Crystal; Symmetry; System; Method; Result
Mg₄Te₃Se; Cm, no. 8; -; PET-OMAD-S (machine-learned potential); K0 37 GPa
BaAu2; P6/mmm; +1% biaxial strain in the (10-10) plane; MACE-MPA-0 (machine-learned potential); "E_strained − E_unstrained 0.887 meV per atom; average in-plane normal stress (+ tensile, − compressive) 0.477 GPa"